Calculated properties

| crystal | space group | system | functional | remark | result |
|---|---|---|---|---|---|
| La2Pd2Au3 | C2/m | +0.75% (010) biaxial strain | DFT-PBEsol | - | theoretical E_g 0.0 eV |
| LaAu2BiS4 | P2/m | - | DFT-PBEsol | - | electronic density of states near the Fermi level (within about 0.2 eV) 0.104 states/eV per atom |
| V4CdO10 | Amm2 | uniaxial [001] strain of -0.75% | DFT-r2SCAN | - | magnetic moment 0.1 Bohr magnetons per atom |
| Au2ScAsSe4 | I-4 | - | DFT-PBEsol | - | formation enthalpy -0.3 eV per atom |
| CaMn2O3 | Cmmm | - | DFT-r2SCAN | - | formation enthalpy -2.2 eV per atom |
| Ba6ZrO8 | Fm-3m | - | WC | - | formation enthalpy -3.0 eV per atom |
| Ba2TlPCl2 | P-6m2 | +3% (0001) biaxial strain | DFT (LDA) | doubtful | hole effective mass (harmonic mean over directions) 0.916 m0 |
| Cs6RbKAu4P4 | Cm | - | DFT-PBEsol | - | cell parameter a 12.81 Å; cell parameter along the b axis 12.86 Å; lattice parameter c 7.577 Å; crystallographic density D_x 5.888 g/cm^3; average nearest-neighbor distance ⟨d_NN⟩ 2.965 Å; lattice angle β of the conventional cell 124.0 deg |